Computed values

Crystal & Space group & Case & Theory & Remark & Result \\
\hline
InZr4MgC2 & P-6m2 & - & PET-MAD-S 1.6 (machine-learned potential) & - & lowest optical phonon at the zone centre (negative if imaginary) 45.76 cm⁻¹ \\
Sr2OPo & P4/nmm & - & WC & - & mean electron effective mass 0.32 electron masses \\
AlGaNAs & P3m1 & - & DFT (PBEsol) & without LO-TO splitting & highest zone-center phonon frequency 686 cm⁻¹ \\
Cu3S2Se & R3m & - & DFT (PBEsol) & - & lowest optical phonon at the zone centre (negative if imaginary) 55.47 cm⁻¹ \\
Z-phase CrTaN & P4/nmm & -0.5% biaxial strain parallel to (100) & MACE-MPA-0 (machine-learned potential) & - & lowest optical phonon at the zone centre (negative if imaginary) 74.91 cm⁻¹ \\
LaInAlGe2 & P3m1 & - & rev-vdW-DF2+U & - & calculated band gap 0.00 eV \\
Cs2Al2As2S & C2/m & - & B3LYP & - & calculated band gap 2.64 eV \\
AuBiOSe & Cmme & - & rMS-RPBEl & - & density of states within about 0.2 eV of the Fermi level 0.029 states/eV per atom \\
Bi2CdBa2 & Cmc21 & - & r2SCAN meta-GGA & - & volume 40.3 Å³ per atom \\
CdPbBaO2Br2 & Cm & - & SevenNet-l3i5 (machine-learned potential) & - & lowest optical phonon at the zone centre (negative if imaginary) 47.57 cm⁻¹ \\
stannite SnZnAg2S4 & - & - & MS0 & - & calculated smallest direct gap 0.578 eV \\
AlInCuLiTe2S2 & P1 & - & r2SCAN meta-GGA & - & volume 24.8 Å³ per atom \\
In3AlBa & I4mm & - & PET-OMAD-S (machine-learned potential) & without LO-TO splitting & highest zone-center phonon frequency 273 cm⁻¹ \\
In4S2Te3Se & P1 & +1% biaxial strain parallel to (010) & HSE06 hybrid DFT & - & calculated smallest direct gap 1.911 eV; energy relative to the unstrained cell 0.629 meV/atom; mean in-plane stress, positive in tension 0.301 GPa \\
FeCeGe3 & I4mm & ε_[001] = -1%, uniaxial & CHGNet 0.3.0 (machine-learned potential) & - & lowest optical phonon at the zone centre (negative if imaginary) 43.52 cm⁻¹ \\
cubic perovskite NbCaO3 & - & - & r2SCAN meta-GGA & - & bulk modulus 194 GPa \\